K2CrHf2S6 (C2/m, #12) by HSE06 hybrid DFT → computed least direct gap 1.56 eV, computed band gap with spin-orbit coupling 1.49 eV
SrPt3As (I4mm) by r2SCAN meta-GGA → interband ε2 (3 eV) 13, interband ε2 (5 eV) 5.4
LaNi2Zn4 (P4_2/mnm, #136) by r2SCAN meta-GGA → electrons per atom (filled shells, La 5d) 2.8, band centre from the Fermi level (filled shells, La 5d) -2.73 eV, electrons per atom (filled shells, La 4f) 0.3, band centre from the Fermi level (filled shells, La 4f) -1.68 eV, electrons per atom (filled shells, Ni 3d) 9.0, band centre from the Fermi level (filled shells, Ni 3d) -1.78 eV
BaSrCu2Se2F2 (P4mm, #99) by r2SCAN meta-GGA → mean Bader basin volume (Ba) 23.8 Å³, mean Bader basin volume (Sr) 17.3 Å³, mean Bader basin volume (Cu) 14.0 Å³, mean Bader basin volume (Se) 28.2 Å³, mean Bader basin volume (F) 14.3 Å³